Computed values

| compound | case | method | remark | energy of solution with corundum consumed and monoclinic ZrO2 released [eV per Al] |
|---|---|---|---|---|
| polar o-phase (Pca21) ZrO2 (001) film with 6 layers of metal ions and vacuum on both sides | c polar, 53 Å² 1×2 cell, 2 × (OH⁻ on the P+ surface, H⁺ on the P− surface), 2 Al replacing Zr in the outermost cation layer at P−, 1 oxygen vacancy per cell | r2SCAN on r2SCAN+rVV10 geometries | not checked against measurements; includes a lasting rearrangement of the host | 0.074 |